CsTmZnSe3 in Cmcm, Zn vacancy
functional: r2SCAN+rVV10 with HSE06 band edges
remark: further charges may be stable
emission width at 300 K (electron capture at charge -1): 0.42 eV

La3CuGeS7 in P63, Mg on La's site
functional: r2SCAN with HSE06 band edges
remark: further charges may be stable
emission width at 300 K (electron capture at charge 0): 0.38 eV

BaGeSi$_{3}$O$_{9}$ in P-6c2, No. 188, Pr dopant on a Ba site
functional: r2SCAN with HSE06 band edges
emission width at 300 K (hole capture at charge 0): 0.60 eV

MoO3 in Pna21, Ta on Mo's site
functional: r2SCAN with HSE06 band edges
emission width at 300 K (electron capture at charge 0): 0.62 eV

CdGa$_{4}$Sb$_{4}$Se in R3m, No. 160, Se vacancy
functional: r2SCAN+rVV10 with HSE06 band edges
emission width at 300 K (hole capture at charge -1): 0.30 eV

Sr$_{3}$P$_{6}$O$_{6}$N$_{8}$ in P-3, No. 147, O self-interstitial
functional: r2SCAN with HSE06 band edges
emission width at 300 K (electron capture at charge -1): 0.79 eV

barite-type SrSO$_{4}$, Cu interstitial
functional: r2SCAN with HSE06 band edges
remark: further charges may be stable
emission width at 300 K (electron capture at charge +2): 0.88 eV

LiB$_{13}$C$_{2}$ in Imma, No. 74, B vacancy, at (0, 0.25, 0.86) on a 4e lattice site
functional: r2SCAN with HSE06 band edges
remark: further charges may be stable
emission width at 300 K (electron capture at charge 0): 0.48 eV